First-principles data

* HfZr<sub>2</sub>C<sub>2</sub> (C2/m, #12): r2SCAN enthalpy of formation -0.9 eV atom⁻¹
* Pt<sub>8</sub>Ga (I4/mmm, #139): r2SCAN enthalpy of formation -0.2 eV atom⁻¹
* Tm<sub>2</sub>Ir<sub>3</sub>Ga<sub>9</sub> (Cmcm, #63): r2SCAN enthalpy of formation -0.7 eV atom⁻¹
* TbZrPt6 (Fm-3m): r2SCAN enthalpy of formation -1.1 eV atom⁻¹
* zinc(II) oxide (P6<sub>3</sub>mc, #186): r2SCAN enthalpy of formation -1.6 eV atom⁻¹ [experiment: ZnO (wurtzite, P63mc): formation enthalpy = -83.17 kcal/mol]
* SrMgCl4 (P2/c): r2SCAN enthalpy of formation -2.5 eV atom⁻¹
* CuIn<sub>5</sub>S<sub>8</sub> (P-42m, #111): r2SCAN enthalpy of formation -0.7 eV atom⁻¹
* SrCa<sub>3</sub>O<sub>4</sub> (Pm-3m, #221): r2SCAN enthalpy of formation -3.1 eV atom⁻¹
* Mn3Au11 (C2/m): r2SCAN enthalpy of formation -0.2 eV atom⁻¹
* FeCo2 (I4/mmm): r2SCAN enthalpy of formation -0.1 eV atom⁻¹
* β-La<sub>2</sub>WO<sub>6</sub>: r2SCAN enthalpy of formation -3.3 eV atom⁻¹ [experiment: La2WO6 (phase not stated): formation enthalpy = -3.233 eV/atom]
* CaLaGe<sub>3</sub> (Fmmm, #69): PBEsol enthalpy of formation -0.7 eV atom⁻¹
* Na<sub>3</sub>MgTl<sub>4</sub> (I4/mmm, #139): r2SCAN enthalpy of formation -0.1 eV atom⁻¹
* Hf<sub>3</sub>ZnN (Pm-3m, #221): r2SCAN+rVV10 enthalpy of formation -0.8 eV atom⁻¹
* LaAsO3 (P21/m): r2SCAN enthalpy of formation -2.7 eV atom⁻¹
* Bi4As2S3 (P-3m1): r2SCAN+rVV10 enthalpy of formation -0.2 eV atom⁻¹
* CaCdO<sub>2</sub> (P4/mmm, #123): r2SCAN enthalpy of formation -2.3 eV atom⁻¹
* Sr<sub>3</sub>CaO<sub>4</sub> (Cmmm, #65): r2SCAN enthalpy of formation -3.0 eV atom⁻¹
* ThB<sub>4</sub>O<sub>8</sub> (C2/c, #15): HSE06 enthalpy of formation -2.9 eV atom⁻¹
* CdPb<sub>2</sub>Bi<sub>2</sub> (I4/mmm, #139): r2SCAN+rVV10 enthalpy of formation 0.2 eV atom⁻¹
* perovskite YVO<sub>3</sub> (Pnma, #62): r2SCAN+rVV10 enthalpy of formation -3.4 eV atom⁻¹
* Na4CuO3 (Cc): r2SCAN+U enthalpy of formation -1.3 eV atom⁻¹
* BaRh<sub>2</sub>Ga<sub>2</sub> (I4/mmm, #139): r2SCAN enthalpy of formation -0.5 eV atom⁻¹
* ZnAl<sub>2</sub>GeN<sub>4</sub> (Pmn2<sub>1</sub>, #31): r2SCAN+D4 enthalpy of formation -1.0 eV atom⁻¹
* HfGe (Cmcm, #63): r2SCAN enthalpy of formation -0.7 eV atom⁻¹
* Ti<sub>2</sub>CAs (P6<sub>3</sub>/mmc, #194): r2SCAN enthalpy of formation -1.0 eV atom⁻¹
* Fe<sub>5</sub>Ni<sub>7</sub> (P4/mmm, #123): r2SCAN enthalpy of formation -0.1 eV atom⁻¹
* CaZr<sub>2</sub>Pd<sub>9</sub> (P4/mmm, #123): r2SCAN enthalpy of formation -0.8 eV atom⁻¹
* sodium cadmium orthophosphate (Pnma, #62): r2SCAN enthalpy of formation -2.2 eV atom⁻¹
* Rb<sub>2</sub>LiNbSe<sub>4</sub> (Fddd, #70): r2SCAN+rVV10 enthalpy of formation -1.3 eV atom⁻¹
* MnFeGa<sub>2</sub> (Fm-3m, #225), non-spin-polarized: r2SCAN enthalpy of formation 0.3 eV atom⁻¹
* trigonal zirconium(IV) molybdate (P-31c, #163): r2SCAN+rVV10 enthalpy of formation -2.5 eV atom⁻¹